DFT results

formula, symmetry, system, method, result, expt.
SrSnV2O8, "P-3m1, trigonal", "biaxial ε∥ = -4.5%, (11-20) plane", HSE06+BSE, ground-state direct-exciton binding energy 1.713 eV; spectral position of the lowest-energy bright exciton 3.806 eV; BSE refractive index at 589 nm 1.978, -
SiO2, Pna21, -, HSE06+BSE, ground-state direct-exciton binding energy 1.328 eV; BSE refractive index at 589 nm 1.549, "SiO2 (cristobalite): refractive index 1.487 (at 589 nm); SiO2 (α-quartz, P3121): exciton binding energy 0.6 eV (single crystal, approximate, absorption edge minus first exciton peak)"